Calculated properties

Crystal & Space group & Case & Method & Result \\
\hline
DyHg3 & P6_3/mmc, #194 & - & DFT-r2SCAN & bulk modulus 71 GPa \\
Ni4Si & I4/m, #87 & - & DFT-r2SCAN & volume 10.4 Å³ per atom \\
Zr14Te13 & P-6m2, #187 & nonmagnetic calculation & DFT-r2SCAN & calculated band gap 0.00 eV \\
BiPd2Te2 & P63/mmc & - & r2SCAN+rVV10 & bulk modulus 59 GPa \\
Rb5YO4 & Pmmn & - & DFT-r2SCAN & depth of the self-trapped hole's level 0.90 eV; hole self-trapping energy 0.365 eV \\
ScNiRu(103) slab & Imma, #74 & nonmagnetic calculation & DFT-r2SCAN & work function 4.15 eV \\
Ce3TlO(210) slab & Pm-3m, #221 & - & r2SCAN+rVV10 & work function 3.00 eV \\
ScMg2Ni(010) slab & Cmcm, #63 & slab: large & the study of adsorption in BEEF-vdW (on RPBE's structures) & spread of the adsorption energy of H over BEEF-vdW's ensemble 0.12 eV; spread of the adsorption energy of S over BEEF-vdW's ensemble 0.20 eV; spread of the adsorption energy of H less that of S over BEEF-vdW's ensemble 0.13 eV \\
Gd3InO6 & R-3 & - & r2SCAN+rVV10 & volume 14.9 Å³ per atom \\
Ta7Ru6B8 & P6/m & - & r2SCAN+rVV10 & shear modulus 173 GPa; Young's modulus 439 GPa \\
CuAgAu2 & P4/mmm & (101) surface & DFT-r2SCAN & work function 4.70 eV \\
Ti3Ta2MoB4 & P2/m, #10 & - & DFT-r2SCAN & volume 11.9 Å³ per atom \\